Calculated properties

Calculations on the gas-phase reaction CH3 → CH2 + H with RPBE//PBE0-D3(BJ) yield a reaction enthalpy at 298 K of 446.4 kJ/mol. With optB88-vdW//rev-vdW-DF2, we obtain for the reaction BH3* + Cl* → BH2* + HCl* on the Ni(111) surface (remark: not checked against measurements) a ΔE_rxn (species adsorbed separately) of 1.57 eV.